First-principles data

| Formula | Symmetry | Case | Theory | Remark | ω_max(Γ) [cm⁻¹] |
|---|---|---|---|---|---|
| In2Ga2AsP3 | R3m | - | PBEsol | without LO-TO splitting | 458 |
| ScSbSe | P4/nmm, No. 129 | uniaxial strain ∥ [001]: +4.5%, transverse dimensions constant | HSE06 | without LO-TO splitting | 250 |
| Cs2PtH4 | I4/mmm, No. 139 | - | PBEsol | without LO-TO splitting | 2051 |
| NH4At | Imm2, No. 44 | ε_biax = -2% in the (001) plane | N12 | without LO-TO splitting | 3356 |
| HgMg3Se3Te | P3m1, No. 156 | (11-20) in-plane biaxial strain of +2.4%, no out-of-plane cell relaxation | r2SCAN | without LO-TO splitting | 280 |
| Hf4Nb4MgIn | Cmmm | - | PBEsol | without LO-TO splitting | 254 |
| InTiZnGa | Pmmm, No. 47 | - | PBEsol | without LO-TO splitting | 253 |
| Mo2Mn3Si | R-3m | on the lattice of Nb2Mn3Si | SevenNet-l3i5 (machine-learned potential) | without LO-TO splitting | 444 |
| GaAl2P2As | I-4m2 | +3% uniaxial strain along [110] | PBEsol | without LO-TO splitting | 429 |
| Ta8NiSi3 | P422, No. 89 | - | MACE-MPA-0 (machine-learned potential) | without LO-TO splitting | 383 |
| B1 scandium phosphide | - | - | PBEsol | without LO-TO splitting | 322 |
| InZn5 | P4/mmm, No. 123 | - | PBEsol | without LO-TO splitting | 169 |